Simulation summary

Li2SnTeO6 (Pnn2) by r2SCAN => strongest Raman line 731 cm-1, strongest Raman line percent of area 18, strongest Raman line efficiency 73 ×10⁻⁹ per cm per sr, total Raman efficiency 400 ×10⁻⁹ per cm per sr, mean electronic permittivity 3.52